When Sr2ScWO6 (P21/c) is calculated with r2SCAN+U, the number of electrons in occupied 3d states per Sc atom is 1.3, the occupied Sc 3d band center relative to the valence band maximum is -4.72 eV, the number of electrons in occupied 5d states per W atom is 3.3, the occupied W 5d band center relative to the valence band maximum is -5.42 eV, the number of electrons in occupied 2p states per O atom is 5.1 and the occupied O 2p band center relative to the valence band maximum is -4.23 eV.
We ran r²SCAN on Ti4NbNi (P4/mmm) and found that its unscreened Drude plasma frequency ħω_p is 3.78 eV, its lowest principal unscreened plasma frequency is 2.73 eV, its lowest plasmon energy ħω_pl is 17.63 eV, its localized surface plasmon resonance quality factor −ε_1/ε_2 at 633 nm is 0.29, its solar-weighted absorptance of an optically thick sample is 37 % and its light transmittance τ_v of a 10 nm layer is 23 %.
When Ag3Zn2Ga3 (P-1) is calculated with r²SCAN, the unscreened Drude plasma frequency ħω_p is 7.80 eV, the lowest principal unscreened plasma frequency is 7.06 eV, the lowest plasmon energy ħω_pl is 12.08 eV, the localized surface plasmon resonance quality factor −ε_1/ε_2 at 633 nm is 0.96, the solar-weighted absorptance of an optically thick sample is 22 % and the light transmittance τ_v of a 10 nm layer is 19 %.
When BaSrCdAsP (Cmc21) is calculated with r2SCAN+rVV10 shifted to the HSE06 gap, the theoretical E_onset − E_g is 0.17 eV, the direct absorption edge (α = 10 μm⁻¹) is 2.43 eV, the coefficient of direct absorption for 589 nm light is 5.1 per μm and the theoretical maximum power conversion efficiency of a 0.5 μm thick solar cell from direct absorption is 27.1 %.
When ScPd2Sb (Fm-3m) is calculated with r²SCAN, the R at λ = 450 nm is 36 %, the R at λ = 550 nm is 50 %, the R at λ = 633 nm is 63 % and the R at λ = 650 nm is 64 %.
We ran r²SCAN on NiC2N4H2 (Pnnm) and found that its ΔH_f is 0.03 eV atom⁻¹.
When CuZnSi2O6 (C2/c) is calculated with r²SCAN, the volume is 11.1 Å³ per atom.
We ran r²SCAN on Zr2Pd2Cu (P4/mbm) and found that its number of electrons in occupied 4d states per Zr atom is 3.0, its normalized first moment of the occupied Zr 4d projected density of states about E_F is -2.42 eV, its number of electrons in occupied 4d states per Pd atom is 9.2, its normalized first moment of the occupied Pd 4d projected density of states about E_F is -4.14 eV, its number of electrons in occupied 3d states per Cu atom is 9.7 and its normalized first moment of the occupied Cu 3d projected density of states about E_F is -2.53 eV.
We ran r²SCAN on Zr2Rh5Ge (Pbam) and found that its elastic tensor component C44 is 114 GPa, its elastic tensor component C55 is 118 GPa and its elastic tensor component C66 is 75.0 GPa.
When Sc3As2 (Pnma) is calculated with r²SCAN, the average imaginary part of the interband relative permittivity (800–2500 nm) is 17.
When Cs2RbCrCl6 (Fm-3m) is calculated with r2SCAN+U+rVV10, the splitting between the top valence band and the next same-spin band is 0.00 eV.
When CoTi3Sn2(PO4)6 (P1) is calculated with r2SCAN+U, the elastic tensor component C44 is 45.1 GPa, the elastic tensor component C55 is 45.7 GPa, the elastic tensor component C66 is 47.8 GPa, the elastic tensor component C14 is 4.1 GPa, the elastic tensor component C15 is 2.9 GPa and the elastic tensor component C16 is 0.2 GPa.
When Sr2Ru2GeSi (P4mm) is calculated with r²SCAN, the modulus of rigidity (G) is 29.9 GPa, the Young's modulus E is 70.0 GPa, the Poisson's ratio (μ) is 0.17, the density is 5.66 g/cm3, the bulk modulus −V(∂P/∂V) is 15.8 GPa and the A_U is 7.9.
When Na2CrTi2Se6 (P-1) is calculated with r²SCAN, the local magnetic moment on Cr is 2.89 μ_B and the local magnetic moment on Ti is 0.48 μ_B.
We ran r²SCAN on Zn3GaAl3 (P63/m) and found that its mean Bader atomic volume of zinc is 16.0 Å3, its mean Bader atomic volume of gallium is 19.1 Å3 and its mean Bader atomic volume of aluminum is 14.1 Å3.
We ran r²SCAN on Pd5AuIn2 (Pbam) and found that its partial DOS of Pd 4d states at E_F per eV and Pd atom is 0.28, its partial DOS of Au 5d states at E_F per eV and Au atom is 0.081, its partial DOS of In 5s states at E_F per eV and In atom is 0.16 and its partial DOS of In 5p states at E_F per eV and In atom is 0.17.
When HfTiAgAu (P4mm) is calculated with r²SCAN, the net magnetic moment μ is 0.00 μB per atom.
When Ca2FePtO6 (C2/m) is calculated with r2SCAN+U, the volume is 11.5 Å³ per atom.
We ran r²SCAN on K3Li2RuF9 (P-3m1) and found that its conduction-band density-of-states effective mass is 25 mₑ, its N_c at 300 K is 3.1e+21 cm⁻³, its separation between the lowest conduction band and the next one of the same spin is 0.00 eV, its energy distance to the bottom of the conduction band of opposite spin is 1.83 eV, its hole mass is 27 mₑ and its effective hole mass for density of states calculations is 15 mₑ.
When HfCuIn2 (P4/mmm) is calculated with r²SCAN, the R at λ = 450 nm is 53 %, the R at λ = 550 nm is 54 %, the R at λ = 633 nm is 52 % and the R at λ = 650 nm is 51 %.
When Zr2PdGe2 (C2/m) is calculated with r²SCAN (remark: metallic, and in good metals electrons carry most of the heat), the Pugh's ratio B/G is 2.24, the longitudinal elastic wave velocity (v_l) is 5.44 km/s, the v_t is 2.88 km/s, the average sound speed v_avg is 3.22 km/s, the Debye characteristic temperature is 365 K and the κ_min is 0.91 W m⁻¹ K⁻¹.
We ran r2SCAN+rVV10 on C10H5BrO3 (P-1) and found that its number of electrons in occupied 2p states per C atom is 2.6, its occupied C 2p band center relative to the valence band maximum is -5.23 eV, its number of electrons in occupied 1s states per H atom is 0.7, its occupied H 1s band center relative to the valence band maximum is -6.05 eV, its number of electrons in occupied 2p states per O atom is 4.3 and its occupied O 2p band center relative to the valence band maximum is -3.88 eV.
We ran r²SCAN on NaLiY2F8 (Cmcm) and found that its ΔE(VB1–VB2) is 0.00 eV.
When Rh2CuSb (I4/mmm) is calculated with r²SCAN, the plasma frequency ω_p is 5.95 eV, the root mean square (RMS) electron velocity on the Fermi surface is 7.84 ×10⁵ m/s, the electrical resistivity times electron MFP is 11.3 ×10⁻¹⁶ Ω m², the lowest plasma frequency ω_p is 5.11 eV, the ω_p,max is 7.34 eV and the electrical resistivity times electron mean free path (ρ·λ) for transport along the best axis is 7.47 ×10⁻¹⁶ Ω m².